Computed values

crystal; case; theory; remark; log10 of the site-normalised net rate (s⁻¹) at 150 °C, parallel reactions not considered; log10 of the site-normalised net rate (s⁻¹) at 250 °C, parallel reactions not considered; log10 of the site-normalised net rate (s⁻¹) at 350 °C, parallel reactions not considered; log10 of the site-normalised net rate (s⁻¹) at 450 °C, parallel reactions not considered
SiOCH, modeled as methylated amorphous SiO₂ with 2.8 Si-CH₃ and 1.4 OH per nm²; reaction O-H* + MoCp2H2 → O-MoH2(C5H5)* + CpH (MoCp2H2 = bis(cyclopentadienyl)dihydridomolybdenum), lateral cell area 1.45 nm², under 10 Pa of gas; transition-state theory on HSE06-D3(BJ)//r2SCAN+rVV10; "r2SCAN+rVV10 missed its lab check on sticking probabilities; one patch of a glass that a learned potential made; the slab may have a lower form"; -14.0; -11.6; -10.0; -8.9